[HSE06 (relaxed in HSE06)] N on O's site in amorphous In-Zn oxide (In:Zn = 1:1), at an O site originally bonded to Zn at 1.93 Å, Zn at 1.95 Å, In at 2.05 Å, Zn at 2.18 Å (remark: a learned potential made the glass; not checked against measurements, and a related check on crystals missed; the RPA puts such levels lower in energy; one site in one model): transition level below conduction band (+1/-1) = 0.44 eV
[DFT-HSE06] interstitial hydrogen near the interface of a pseudomorphic Si0.5Ge0.5 layer on Si(001), 1.4 Å deep in the Si from interface 1, bonds to 2 Si at charge +1 vs. 1 Si at charge -1 (remark: one site in one model; one charge is only metastable; this method missed its lab check): transition level above valence band of Si0.5Ge0.5 (0/-1) = -0.04 eV, transition level below conduction band of Si0.5Ge0.5 (0/-1) = 0.77 eV, transition level above valence band of Si (0/-1) = 0.47 eV, transition level below conduction band of Si (0/-1) = 0.65 eV
[HSE06 at r2SCAN's lattice] α-quartz SiO2 (P3221), Hf–O defect pair (Hf_Si–O_i), charge -1, C1 symmetry, atom: the defect's O, with 1 Si, 1 Hf and 1 O as neighbours: single-atom (Einstein) wavenumber (stiffest axis, with all other atoms held) = 567 cm-1
[DFT-PBEsol] Li2AuGa (F-43m) (remark: not checked against measurements): Fermi surface area summed over both spins = 34.5 Å⁻², mean Fermi velocity = 10.8 ×10⁵ m/s, density of states at the Fermi level = 0.295 states/(eV atom)
[DFT-PBEsol] coincidence interface of tetragonal MoSi2(110) with bcc Ta(110), domain matching at 3:7 surface unit cells, 24.7° twist, Ta carrying strains of 1.4% and -3.1% (remark: the same calculation in r2SCAN missed its lab check; an idealized interface): work of adhesion = 4.54 J/m²
[B2GP-PLYP-D3(BJ)//ωB97X-D3(BJ)] appearance of F⁺ from gaseous SbFCl2 under electron impact (co-products: SbCl2 + 2 e⁻) (remark: not checked against measurements): thermochemical threshold energy at 0 K = 21.96 eV
[ωB97M-V//ωB97X-D3(BJ)] gas-phase DEA reaction SnOCl2 + e⁻ → SnCl2 + O⁻ (remark: not checked against measurements): thermochemical threshold energy at 0 K = 0.71 eV
[DFT-r2SCAN] substitutional H at the O site in orthorhombic Hf0.5Zr0.5O2 between TiN(111) electrodes with an excess of 5.6 O per nm², at interface 2, 1.2 Å away from the last atomic plane of the electrode, bonded to 3×Ti and 1×Zr, 6.3×10¹³ cm⁻² (remark: one site in one model; not checked against measurements): formation energy at the electrode's Fermi level (against H2 molecules and O2 molecules) = 5.24 eV
[DFT-PBEsol] Mg2Ir5AlB2 (P4/mbm), relaxed using the r2SCAN functional: ballistic conductance per area (across the (001) plane) = 0.648 ×10¹⁵ S/m², ballistic conductance per area (across the (100) plane) = 0.383 ×10¹⁵ S/m², ballistic conductance per area (across the (110) plane) = 0.363 ×10¹⁵ S/m², ballistic conductance per area (across the (101) plane) = 0.630 ×10¹⁵ S/m², ballistic conductance per area (across the (111) plane) = 0.620 ×10¹⁵ S/m²
[rev-vdW-DF2] CH3F/Cu(111) adsorption system (remark: this method missed its lab check): adsorption energy (negative if bound) = -0.18 eV, formation energy (against CH4(g), HF(g) and H2(g)) = 0.93 eV
[RPBE on r2SCAN geometries] Nb (Im-3m), dissolved Co (remark: the same calculation in r2SCAN missed its lab check): equilibrium activation energy of diffusion as an interstitial, from its most stable site = 2.04 eV
[DFT-r2SCAN] H at an O vacancy site in amorphous In Ga oxide with In and Ga in the atomic ratio 2:1, In–H–In bridge in charge state +1, bonds of 1.95 and 1.97 Å, min. H···O separation 2.59 Å (remark: a learned potential made the glass; this method's wavenumbers just missed their lab check): highest harmonic wavenumber of H = 1284 cm-1, Bader charge of H = -0.49 e
[detailed balance with unit sticking on r2SCAN+rVV10//rev-vdW-DF2] SiH3N(C(CH3)(NCH3))(CH3) adsorbed on Si-terminated MnP-type RhSi(011) (axes b < a < c) (remark: the same calculation in rev-vdW-DF2 missed its lab check on binding energies; some starts fell apart, so it may be short-lived): log10 of the desorption rate constant in s⁻¹ (200 °C) = -0.2, log10 of the desorption rate constant in s⁻¹ (300 °C) = 3.1, log10 of the desorption rate constant in s⁻¹ (400 °C) = 5.4
[rev-vdW-DF2] substitutional B at the Ti site 4.2 Å below the Al-terminated γ-TiAl(110) surface, indexed on the four-atom unit cell: height of B above the clean surface's top atoms = -4.23 Å, displacement of B from the lattice site = 0.18 Å, distance from B to the nearest Ti = 2.48 Å, distance from B to the nearest Al = 2.68 Å, Bader charge of B = -1.26 e, largest displacement of a host atom = 0.41 Å
[DFT-PBEsol] wurtzite Al0.75Sc0.25N containing 2.08 at.% lanthanum relative to total cations, zero external stress, random alloy modelled by one Al35Sc12LaN48 SQS (remark: not checked against measurements): lattice constant a = 3.240 Å, lattice constant c = 5.024 Å
[transition-state theory on rev-vdW-DF2//r2SCAN+rVV10] amorphous Al2O3 with 7.2 OH per nm², reaction O-H* + MoOCl4 → O-MoOCl3* + HCl at a full inhibitor layer of aniline (bound by aniline + OH* → C6H6N* + H2O; 4.5 per nm²), less one molecule per cell,, 1.11 nm² cell, gas at 10 Pa (remark: not checked against measurements; from a constrained structure, not a true saddle; one patch of a glass that a learned potential made; the slab has a lower form; the true top may be higher; with estimated vibrations): log10 of the net rate per site in s⁻¹, ignoring competing reactions (250 °C) = -9.1, log10 of the net rate per site in s⁻¹, ignoring competing reactions (400 °C) = -7.2, log10 of the net rate per site in s⁻¹, ignoring competing reactions (550 °C) = -5.9
[HSE06 on r2SCAN geometries] amorphous indium gallium oxide with an atomic In:Ga ratio of 1:1, O vacancy holding one H (charge 0; with one electron trapped on metals) (remark: not checked against measurements; a learned potential made the glass; such forms are almost never the stable ones; some sites may ionize in a larger cell): standard deviation of the whole ESR pattern from In, Ga and H hyperfine splittings (mean over 5 sites) = 528.7 mT, standard deviation of the whole ESR pattern from In, Ga and H hyperfine splittings (lowest of 5 sites) = 105.8 mT, standard deviation of the whole ESR pattern from In, Ga and H hyperfine splittings (highest of 5 sites) = 857.9 mT, scatter (1σ) of the standard deviation of the whole ESR pattern from In, Ga and H hyperfine splittings (over 5 sites) = 313.0 mT
[r2SCAN+rVV10] bare Ru(0001), reaction [C5H14NSi]* + AlCl3 → Cl* + [C5H14NSi]AlCl2* at a full inhibitor layer of (dimethylamino)trimethylsilane (bound by SiMe3(NMe2) → SiC5H14N* + ½ H2; 1.9 per nm²), 1.57 nm² cell (remark: not checked against measurements; other bonds change too): reaction energy (from the separated reactants to the adsorbed products) = -1.83 eV
[CCSD(T)//PBE0-D3(BJ)] gas-phase reaction Hf(NMe2)4(AsH3) → Hf(NMe2)4 + AsH3 (remark: not checked against measurements; a ligand is only loosely held): bond dissociation enthalpy at 298 K = 15.1 kJ/mol
[r2SCAN+rVV10 + harmonic transition-state theory on rescaled r2SCAN geometries and vibrations] CoAl (Pm-3m), B migration by the interstitial mechanism, under 1 bar each of B2H6 and H2, as if the solution stayed dilute and no compound formed (remark: not checked against measurements; run without spin, though r2SCAN would give the crystal moments): log10 of the permeability in atoms/(m s) (100 °C) = -28.8, log10 of the permeability in atoms/(m s) (400 °C) = -3.6, log10 of the permeability in atoms/(m s) (800 °C) = 8.2
[HSE06 (relaxed in HSE06)] an interstitial O2 molecule in amorphous In-Zn oxide (In:Zn = 2:1), at a site beside a void where it rests at charge 0 as a triplet O2 molecule, with O bonded to Zn at 2.33 Å, and O bonded to Zn at 2.35 Å (remark: a learned potential made the glass; not checked against measurements, and a related check on crystals missed; one site in one model; includes a lasting rearrangement of the glass): effective correlation energy U = 0.24 eV
[DFT-r2SCAN] the Σ7 (321)[-111] symmetric tilt grain boundary in fluorite CoSi2 (remark: not checked against measurements): grain boundary energy = 1.311 J/m², excess volume per area = 0.17 Å
[rev-vdW-DF2] Ta_W in free-standing monolayer 2H-WS2 (remark: a lower bound, as the guest's own compounds aren't counted; not checked against measurements): formation energy when neutral (W-rich, with Ta from bcc Ta) = -0.42 eV, formation energy when neutral (S-rich, with Ta from bcc Ta) = -2.91 eV
[optB88-vdW//rev-vdW-DF2] reaction (CH3)3CNH2(g) → 5/4 C(s) + 1/2 N2(g) + 11/4 CH4(g) (remark: not checked against measurements): electronic reaction energy = -0.62 eV, reaction free energy with each gas at 1 bar (200 °C) = -2.29 eV, reaction free energy with each gas at 1 bar (300 °C) = -2.58 eV, reaction free energy with each gas at 1 bar (400 °C) = -2.87 eV
[optB88-vdW//rev-vdW-DF2] NH3 adsorbed on Si-terminated TiSi(210) (axes b < c < a) (remark: the same calculation in rev-vdW-DF2 missed its lab check on binding energies): harmonic free energy of adsorption at 10 Pa (200 °C) = -0.08 eV, harmonic free energy of adsorption at 10 Pa (300 °C) = 0.14 eV, harmonic free energy of adsorption at 10 Pa (400 °C) = 0.35 eV
[r2SCAN + Boltzmann transport with a constant mean free path] SrMg (Pm-3m), relaxed using the r2SCAN functional (remark: not checked against measurements): transverse orbital magnetoresistance Δρ/ρ (averaged over three axes, with field times mean free path at 100 T nm) = 1.8 %, transverse orbital magnetoresistance Δρ/ρ (averaged over three axes, with field times mean free path at 1000 T nm) = 34 %, longitudinal orbital magnetoresistance Δρ/ρ (averaged over three axes, with field times mean free path at 100 T nm) = 0.42 %, longitudinal orbital magnetoresistance Δρ/ρ (averaged over three axes, with field times mean free path at 1000 T nm) = 6.8 %
[r2SCAN+rVV10] layered perovskite Sr3Ti2O7 (Ruddlesden-Popper) with 1 La in place of Sr and 1 Sc in place of Ti for every 2 formula units, lowest arrangement found, stress-free, space group P1, the ideal Ruddlesden-Popper cell's axes a ≤ b (remark: not checked against measurements; the cell is polar, so this may be a frozen ferroelectric's response; includes local shifts around the defects): ionic polarization from formal charges = 11.0 μC/cm²
[scalar-relativistic Hartree-Fock] pair of neutral B and C atoms in vacuum, lowest state found, referenced to the free atoms (remark: not checked against measurements): interaction energy (0.6 Å apart) = 61.21 eV, interaction energy (0.7 Å apart) = 38.15 eV, interaction energy (0.8 Å apart) = 22.57 eV, interaction energy (0.9 Å apart) = 11.48 eV, interaction energy (1 Å apart) = 4.337 eV, interaction energy (1.1 Å apart) = 0.358 eV
[r2SCAN-D4//ωB97X-D3(BJ)] gas-phase dissociative electron attachment e⁻ + SiMe2(OEt)2 → SiMe2(OEt) + OEt⁻ (remark: not checked against measurements): thermochemical threshold energy at 0 K = 3.32 eV
[DFT-r2SCAN] O_i in amorphous InGaZnO4, at a site where it rests at charge 0 as a peroxide ion, with O bonded to In at 2.24 Å, In at 2.25 Å, In at 2.30 Å, and O bonded to Ga at 2.09 Å, Ga at 2.32 Å, Fermi level at the conduction band minimum, against ½O2 (remark: a learned potential made the glass; not checked against measurements, and a related check on crystals missed; one site in one model): formation energy (charge 0) = 0.86 eV, formation energy (charge -2) = -0.75 eV
[r2SCAN+rVV10] bilayer of H-WSTe (Te-W-S from the bottom) on WSe2 in AbA BcB stacking, registry given bottom first, anions in caps, strained to a shared lattice constant a (remark: not checked against measurements): interlayer spacing between the facing atomic planes = 3.523 Å, electrostatic potential step (vacuum above minus below) = -1412.4 mV, interlayer shear mode of rigid layers = 12.1 cm-1, interlayer breathing mode of rigid layers = 23.9 cm-1, electron transfer from the lower layer to the upper = -2.31 ×10¹² cm⁻²
[RPBE on r2SCAN geometries] WSi2 (I4/mmm), Si-site C at a (110) planar stacking fault (SF), one half-crystal displaced by 1/4[1-11] relative to the other (remark: not checked against measurements; a lower structure may be missing): segregation energy (on the site nearest the fault plane, negative if bound) = 0.016 eV, segregation energy (on the lowest site near the fault, negative if bound) = -0.134 eV